First-principles data

- CuBO$_{2}$ [I$\bar{4}$2d, tetragonal], silicon-for-boron substitution (Si$_{B}$): DD-RSH-CAM (+/-) level relative to the valence band maximum 4.32 eV, (+/-) level's depth below the conduction band minimum 0.45 eV